Computed values

| formula | case | method | remark | log₁₀ of the net reaction rate per surface site (s⁻¹) at 150 °C, side reactions ignored | log₁₀ of the net reaction rate per surface site (s⁻¹) at 250 °C, side reactions ignored | log₁₀ of the net reaction rate per surface site (s⁻¹) at 350 °C, side reactions ignored | log₁₀ of the net reaction rate per surface site (s⁻¹) at 450 °C, side reactions ignored |
|---|---|---|---|---|---|---|---|
| dried amorphous SiO2, with strained, exposed Si and 1.4 free OH per nm² | reaction GeCl4 → GeCl3* + Cl* (opening one of the surface's Si-O bonds), 1.45 nm² cell, gas at 10 Pa | transition-state theory on optB88-vdW//r2SCAN+rVV10 | r2SCAN+rVV10 missed its lab check on sticking probabilities; one patch of a glass that a learned potential made; the product can fall back, so it assumes a further step that takes 1 s; the slab has a lower form; with estimated vibrations | -1.4 | -3.6 | -5.1 | -6.1 |